Within rev-vdW-DF2//r²SCAN+rVV10, the reaction MoO2Cl2 → MoO2Cl* + Cl* at a full inhibitor layer of trimethoxy(propyl)silane (bound by Si(nPr)(OMe)3 → SiC5H13O2* + CH2O* + ½ H2; 2.0 per nm²), less one molecule per cell, on W(110) (clean surface) (slab cell with a surface area of 1.48 nm²) (remark: not checked against measurements; the reference layer relaxed to a lower form) is found to have an E(adsorbed products) − E(separated reactants) of -4.79 eV.
The reaction O-H* + O-SiH2(NEt2)* → (O)2SiH2* + HNEt2 (later ligand exchange; following O-H* + SiH2(NEt2)2 → O-SiH2(NEt2)* + HNEt2; the grafted Si is bonded to one O of the surface) on a-SiO$_{2}$ surface, OH coverage 4.1 nm⁻² (lateral cell area of 1.45 nm²) was studied in RPBE//r²SCAN+rVV10 (remark: not checked against measurements; may be largely strain; one patch of a glass that a learned potential made), where its reaction energy ΔE$_{r}$ to the isolated products equals -0.74 eV, its ΔE(ads. products), pre-desorption reaction energy equals -0.04 eV and its energy required to desorb the gaseous product equals -0.70 eV.
Within HSE06-D3(BJ)//r²SCAN+rVV10 with a ωB97M-V cluster correction, the etch step (*Ge)(*Si)SiF2 + H(g) → (*Si)SiHF2 + *Ge• (H• breaking the Si-Ge back bond, from the Si side; once the site has reacted with 1 F2) on Si$_{0.5}$Ge$_{0.5}$(100)-(2×1) surface, each dimer atom capped by one F (initial bond lengths of one Si at the site: Si–F 1.59 and 1.59 Å, Si–Si 2.34 Å, Si–Ge 2.38 Å, 1.22 nm² surface cell) (remark: not checked against measurements; its electronic state is in doubt; one random arrangement of the alloy) is found to have a reaction energy with the separated reactants as the zero of energy of -1.44 eV.
Within rev-vdW-DF2, the surface reaction RuF5* + Si* ⟶ RuF4* + SiF* on the Ru(0001) slab (remark: this method puts whole depositions too far uphill) is found to have a ΔE$_{rxn}$ (species adsorbed separately) of -1.61 eV.
the reaction CH3CH2OH* + I* → CH3CH2O* + HI* on Cu(111) was studied in RPBE//rev-vdW-DF2 (remark: not checked against measurements), where its ΔE$_{rxn}$ (species adsorbed separately) equals 1.63 eV.
Within RPBE//rev-vdW-DF2, Mo(PF)F$_{2}$* dissociation into MoF$_{2}$* and PF* on Mo(110) (remark: this method puts whole depositions too far uphill) is found to have a ΔE$_{rxn}$ (species adsorbed separately) of -0.28 eV.
Within optB88-vdW//rev-vdW-DF2, the reaction CH3C(CH3)NCHC* → CH3C(CH2)NCHC* + H* on Si-terminated NiSi2(111) (remark: not checked against measurements) is found to have a ΔE$_{rxn}$ (species adsorbed separately) of -0.02 eV.
Within PBE0-D3(BJ) on r²SCAN+rVV10 geometries, the reaction Si-O + H2 → Si-H + H-O of one molecule with one Si-O bond in OSG (SiCOH) with a Si-CH$_{2}$-Si to Si-O-Si ratio of 1:3 (Si$_{32}$C$_{16}$O$_{48}$H$_{32}$ cell) (minimum encountered when sampling such bonds) (remark: the same calculation in r2SCAN+rVV10 missed its lab check on reaction energies; the glass is a bond-switching model) is found to have a reaction energy ΔE referenced to the isolated molecule and the bare glass, negative if favorable of 0.73 eV.